Simulation summary

| Compound | Space group | Case | Theory | Mean nearest-neighbour distance [Å] | Extent of the slab's atomic coordinates along the surface normal [Å] | Smallest interatomic separation [Å] |
|---|---|---|---|---|---|---|
| ZrTa2WC4 | I-4m2, no. 119 | (100)-oriented surface, film thickness 4.5 Å | DFT (r2SCAN) | 2.114 | 2.537 | 2.036 |